{"formula": "monoclinic hafnium oxide", "sg": "P2_1/c", "case": "iron dopant on a hafnium site, charge +1, spin 5/2, about C1 symmetry, nucleus: Hf with 7 O at 2.04 to 2.25 Å, 3.13 Å from the atom with the most spin", "xc": "DD-PBE0 on HSE06 geometries", "remark": "hardly checked against measurements for such a metal; the isotropic part lacks core polarization", "¹⁷⁷Hf isotropic hyperfine parameter a_iso [MHz]": 3.50, "¹⁷⁷Hf anisotropic hyperfine parameter b (A∥ = a + 2b) [MHz]": 0.40}